{"compound": "iron on the gallium site near the interface of a-SiO₂ on a-InGaZnO₄", "system": "2.6 Å into the a-InGaZnO₄ from interface 1", "method": "HSE06", "remark": "one site in one model; shallow levels aren't counted", "stable charge with the Fermi level at the VBM of amorphous InGaZnO4 [e]": 2, "stable charge with the Fermi level at the CBM of amorphous InGaZnO4 [e]": 0.00}
{"compound": "nitrogen on the oxygen site with added hydrogen near the interface of a-Al₂O₃ on a-InGaZnO₄", "system": "2.7 Å into the a-InGaZnO₄ from interface 2", "method": "r²SCAN", "remark": "one site in one model; shallow levels aren't counted; the passivant doesn't stay bonded at the defect; a nearby site is lower; a lower state of another sort isn't counted; includes a wider rearrangement of the stack; a more oxidized form may be more stable; its depth differs with its charge", "stable charge with the Fermi level at the VBM of amorphous InGaZnO4 [e]": 6}
{"compound": "V_Ga in the near-interface region of an amorphous HfO₂/amorphous InGaZnO₄ heterostructure", "system": "1.0 Å into the a-InGaZnO₄ from interface 1", "method": "r²SCAN", "remark": "one site in one model; shallow levels aren't counted; includes a wider rearrangement of the stack; a broken-symmetry spin state", "stable charge with the Fermi level at the VBM of amorphous InGaZnO4 [e]": 4, "stable charge with the Fermi level at the CBM of amorphous InGaZnO4 [e]": -1}